According to r2SCAN on r2SCAN+rVV10 geometries, a surface Si atom (bonded to 4 Ni and Si, and to O of the adsorbate; level with the adsorbate-free surface's top heavy atom) beside intact adsorbed Cr(CO)6 on pristine NiSi(010) in the Pnma setting with b as the smallest lattice parameter (coverage 0.89 per nm²) (remark: the thin slab distorts; the surface is metastable, as it has a lower form; at best metastable, as a reacted form is lower) has a Bader charge of Si (ground state) of 1.11 e and a Bader charge of Si (with the core hole, counting its charge) of 0.42 e.
According to r2SCAN+rVV10, the etch reaction 1/2 Ga2O3(s) + 3 HCl(g) + 2 THF(g) → GaCl3(THF)2(g) + 1.5 H2O(g) of bulk crystalline Ga2O3 (space group C2/m) has an overall reaction energy per atom removed of -1.78 eV.
According to ωB97M-V/SMD//B3LYP-D4, the first intermediate in the aqueous cleavage of the Ti-O bond of TiF3-OSi(OH)3 (a cluster model of a silicate of Ti) by HCl (3 further explicit waters, etchant at 1 mol/L, its parts already together, a path on which the metal first binds the new group; at this point: with the bond whole and a new group other than water on the metal) has a Ti-O Wiberg bond order (bond to the leaving group) of 0.97, an intrinsic atomic orbital charge on the central Ti of 1.54 e, an intrinsic atomic orbital charge on the leaving O of -0.85 e and a Ti-Cl Wiberg bond order (new bond) of 0.45.
According to binary-encounter-Bethe (BEB) theory on G0W0 levels//ωB97X-D3(BJ), gaseous CaCl2 (name: calcium dichloride) (remark: not checked against measurements) has an electron energy at the peak of the ionization cross section of 60 eV.